r2SCAN+rVV10 run on monolayer of GeSe isostructural with SnS, at -2% strain along the zigzag axis with the other axis held, relaxed from a polar start (remark: not checked against measurements; the polarization's branch is taken from another method) finished: in-plane P_2D = 515 pC/m, effective charge per metal atom averaged over the polar displacement = 4.8 e